Calculated properties

Q: What does ωB97M-V/SMD//B3LYP-D4 give for the aqueous cleavage of the Si-O bond of SiH(SiH3)2-OH (a cluster model of silicon) by OH⁻ (3 further explicit waters, etchant at 1 mol/L, associative path) (remark: this method missed its lab check; the change with temperature is unreliable)?
A: The Gibbs energy barrier at 80 °C (largest rise from the reactants or any minimum reached first) is 50.1 kJ/mol and the log10 of the Eyring rate per bond in s⁻¹ (80 °C, 1 mol/L of etchant) is 5.5.